DFT results

A surface Hf atom (bonded to 6 O, and to O of the adsorbate; 1.3 Å below the adsorbate-free surface's top heavy atom) beside the adsorbed product of the step MoO2Cl2 → MoO2Cl* + Cl* on bare (-111) surface of monoclinic HfO$_2$ (coverage 0.76 per nm²) was studied in r2SCAN on r2SCAN+rVV10 geometries (remark: the product may have lower forms), where its ground-state q$_{Bader}$(Hf) equals 2.65 e and its q$_{Bader}$(Hf) with the core hole (hole charge included) equals 2.79 e.